Simulation summary

* I4/mmm In(001) on Im-3m Ta(100): r2SCAN+rVV10 ideal work of separation (W_sep) 2.93 J m-2, closest atomic contact across the interface 2.99 angstrom, contact potential difference -0.0672 eV
* Sr2Nb2O7 (Fd-3m): r2SCAN modulus of rigidity 98 GPa, Young's modulus 243 GPa